First-principles data

DFT-PBE run on wurtzite-derived zinc silicon nitride, uniaxial strain ∥ [010]: +3%, transverse dimensions constant finished: m_e* = 0.31 mₑ